formula  space group  method  theoretical band gap [eV]
trigonal ordered CdS0.5Se0.5  P3m1, #156  HSE  1.76